DFT results

vacant O site near the boundary between non-crystalline HfO₂ and non-crystalline Al₂O₃ (within a-Al₂O₃, 4.2 Å beyond interface 2, first shell of 3 Al) was studied in TASK (remark: one site in one model; a metastable level in HSE06; the same calculation in HSE06 missed its lab check), where its transition level above valence band of amorphous HfO2 (+1/0) equals 2.61 eV.

oxygen vacancy with incorporated fluorine near the interface between amorphous HfO₂ and the amorphous SiO₂ beneath it (0.3 angstroms inside the HfO₂ (amorphous) from interface 1) was studied in r2SCAN (remark: one site in one model; a metastable level in HSE06; the same calculation in HSE06 missed its lab check), where its transition level above valence band of amorphous HfO2 (0/-1) equals 1.73 eV.